DFT results

At the HSE06 level, V(Ru)× in AgRuF₆ [No. 148] (32-atom supercell) shows a calculated maximum gap around the Fermi energy of 0.585 eV, a calculated electronic gap between occupied and empty levels of 0.000 eV, a M_tot per cell of 8 Bohr magnetons and a max. atomic spin moment m_s of 2.201 Bohr magnetons.
According to HSE06, S(N) (site 5 of 6) in WBaN₃ [No. 1] (substitution level 1/18) has a calculated maximum gap around the Fermi energy of 1.128 eV and a calculated electronic gap between occupied and empty levels of 0.000 eV.
According to SOGGA11-X, V(As)× in Al₄PAsSb₂ [No. 82] (40-atom supercell) (remark: doubtful: the moment doesn't fit the electron count, so bands are partly filled on this k-mesh) has a calculated maximum gap around the Fermi energy of 0.740 eV, a calculated electronic gap between occupied and empty levels of 0.000 eV, a M_tot per cell of 0.750 Bohr magnetons and a max. atomic spin moment m_s of 0.033 Bohr magnetons.
At the B3PW91 level, VLuO₄ [No. 15] shows a calculated maximum gap around the Fermi energy of 4.582 eV and a calculated electronic gap between occupied and empty levels of 4.582 eV. When VLuO4 (I41/amd) is measured, the band gap is 3.8 eV (single crystal).
According to PBEsol, Bi2Ge3O9 [P63/m] has a calculated maximum gap around the Fermi energy of 3.040 eV and a calculated electronic gap between occupied and empty levels of 3.040 eV.
According to HSE06, a neutral Hf vacancy in Hf2Pt2InBi [I-42d] (24-atom cell) has a calculated maximum gap around the Fermi energy of 0.786 eV and a calculated electronic gap between occupied and empty levels of 0.000 eV.
According to HSE06, a neutral Ga vacancy (site 2 of 2) in CsGaSe2 [C2] (32-atom cell) has a calculated maximum gap around the Fermi energy of 1.861 eV, a calculated electronic gap between occupied and empty levels of 0.053 eV, a M_tot per cell of 1 Bohr magnetons and a max. atomic spin moment m_s of 0.194 Bohr magnetons.
At the HISS level, Re(Mg) in Mg₂C₃ [No. 58] (4.17% Re-doped) shows a calculated maximum gap around the Fermi energy of 1.507 eV, a calculated electronic gap between occupied and empty levels of 1.507 eV, a M_tot per cell of 1 Bohr magnetons and a max. atomic spin moment m_s of 0.449 Bohr magnetons.
According to LDA, B(Ge) (4-fold site) in NiPt₃Ti₄Ge₄ [No. 115] (12.5% B-doped) has a calculated maximum gap around the Fermi energy of 0.656 eV and a calculated electronic gap between occupied and empty levels of 0.000 eV.
According to r2SCAN, a neutral Se-on-S antisite (site 2 of 4) in Pb4S3Se [P-1] (32-atom cell) has a calculated maximum gap around the Fermi energy of 0.648 eV and a calculated electronic gap between occupied and empty levels of 0.648 eV.
According to BEEF-vdW, Mo(Zn) (site 2 of 4) in 8H-ZnS (substitution level 1/24) has a calculated maximum gap around the Fermi energy of 1.602 eV and a calculated electronic gap between occupied and empty levels of 0.313 eV. In experiments on undoped ZnS (8H, P63mc), the band gap is 3.83 eV.
According to r2SCAN+rVV10, Se(S)× in W₂SSeTe₂ [No. 156] (24-atom supercell) has a calculated maximum gap around the Fermi energy of 0.441 eV and a calculated electronic gap between occupied and empty levels of 0.441 eV.
At the HSE06 level, Cl substituting for S (site 2 of 2) in Cd3Zn3S2Se4 [Cm] (1 in 6) shows a calculated maximum gap around the Fermi energy of 1.816 eV and a calculated electronic gap between occupied and empty levels of 0.000 eV.
According to HSE06, a neutral Hg vacancy (next to 1 As and 1 Cl) in Hg2AsCl2 [C2/m] (40-atom cell) has a calculated maximum gap around the Fermi energy of 1.415 eV and a calculated electronic gap between occupied and empty levels of 0.534 eV.
According to LDA, a neutral P vacancy (next to 4 Ga) in In2Ga3P5 [I-4m2] (30-atom cell) has a calculated maximum gap around the Fermi energy of 0.574 eV and a calculated electronic gap between occupied and empty levels of 0.000 eV. In experiments on Ga0.6In0.4P (alloy, F-43m), the optical gap is 1.85 eV (approximate, 3.5-4 nm film made by ion implantation on GaP(111), optical absorption).
At the HSE06 level, EuBrI [No. 62] shows a calculated maximum gap around the Fermi energy of 2.707 eV, a calculated electronic gap between occupied and empty levels of 2.707 eV and a max. atomic spin moment m_s of 6.737 Bohr magnetons.
According to HSE06, Tl(Cd) in CdSiPAs [No. 9] (substitution level 1/8) has a calculated maximum gap around the Fermi energy of 1.104 eV and a calculated electronic gap between occupied and empty levels of 0.000 eV.
According to MS-B86bl, CdI3 [C2] has a calculated maximum gap around the Fermi energy of 2.240 eV and a calculated electronic gap between occupied and empty levels of 2.240 eV.
At the HSE06 level, Re(In) in corundum-type In₂O₃ (substitution level 1/16) (remark: doubtful: the moment doesn't fit the electron count, so bands are partly filled on this k-mesh) shows a calculated maximum gap around the Fermi energy of 1.641 eV, a calculated electronic gap between occupied and empty levels of 0.000 eV, a M_tot per cell of 3 Bohr magnetons and a max. atomic spin moment m_s of 2.609 Bohr magnetons. As measured, undoped In2O3 (corundum (α), R-3c) has an optical gap of 3.7 eV.
At the HSE06 level, RhSbO₄ [No. 14] shows a calculated maximum gap around the Fermi energy of 2.467 eV and a calculated electronic gap between occupied and empty levels of 2.467 eV.
At the HSE06 level, In₂Li₂STe₃ [No. 5] shows a calculated maximum gap around the Fermi energy of 2.272 eV and a calculated electronic gap between occupied and empty levels of 2.272 eV.
At the HISS level, an isolated sheet of GeTe shows a calculated maximum gap around the Fermi energy of 2.674 eV and a calculated electronic gap between occupied and empty levels of 2.674 eV.
According to HSE06, V(O)× (2-fold site) in CsPO₃ [No. 62] (40-atom supercell) has a calculated maximum gap around the Fermi energy of 6.330 eV and a calculated electronic gap between occupied and empty levels of 6.330 eV.
According to HSEsol, Zn₄Mg₂SeTe₅ [No. 156] has a calculated maximum gap around the Fermi energy of 1.697 eV and a calculated electronic gap between occupied and empty levels of 1.697 eV.
According to r2SCAN0, chalcopyrite AgGaSe2 [I-42d] has a calculated maximum gap around the Fermi energy of 2.460 eV and a calculated electronic gap between occupied and empty levels of 2.460 eV. Experiment gives it a band gap of 1.83 eV.
At the r2SCAN+rVV10 level, Ga(Rh)× in GaRh₄LiO₈ [No. 216] (56-atom supercell) shows a calculated maximum gap around the Fermi energy of 1.180 eV and a calculated electronic gap between occupied and empty levels of 1.180 eV.
According to HISS, Fe(Cu) in stannite ZnCu₂GeS₄ [No. 121] (substitution level 1/10) (remark: doubtful) has a calculated maximum gap around the Fermi energy of 1.579 eV. Measurements on undoped ZnCu2GeS4 (stannite, I-42m) find a band gap of 2.25 eV (300 K, direct).
According to HSE06, Pb(Sc) in Sc₄C₃ [No. 220] (substitution level 1/16) has a calculated maximum gap around the Fermi energy of 0.668 eV, a calculated electronic gap between occupied and empty levels of 0.443 eV, a M_tot per cell of 1 Bohr magnetons and a max. atomic spin moment m_s of 0.085 Bohr magnetons.
According to evGW0@r2SCAN, Na(Si) (site 2 of 3) in orthorhombic BaSi₂ [No. 62] (substitution level 1/16) (remark: doubtful) has a calculated maximum gap around the Fermi energy of 0.392 eV and a calculated electronic gap between occupied and empty levels of 0.392 eV. As measured, undoped BaSi2 (Pnma) has a band gap of 1.3 eV.
At the SOGGA11 level, Se(Te) (next to 2 Hg and 2 Zn) in Zn₂HgCdTe₄ [No. 115] (12.5% Se-doped) shows a calculated maximum gap around the Fermi energy of 1.379 eV and a calculated electronic gap between occupied and empty levels of 1.379 eV.
According to r2SCAN, V(Pb)× (site 1 of 3) in Pb₄S₃Te [No. 38] (32-atom supercell) has a calculated maximum gap around the Fermi energy of 0.888 eV and a calculated electronic gap between occupied and empty levels of 0.000 eV.
At the r2SCAN level, In substituting for Be in BeTl2GeTe4 [I-42m] (1 in 4) shows a calculated maximum gap around the Fermi energy of 0.529 eV and a calculated electronic gap between occupied and empty levels of 0.000 eV.